First-principles data

compound; space group; case; functional; remark; substitution energy E_sub [eV]
P4 Pd1 Zn1; Pc; point defect Cu_Pd, 1 out of 4; revPBE; doubtful: it includes the strain energy of another functional's geometry; 1.37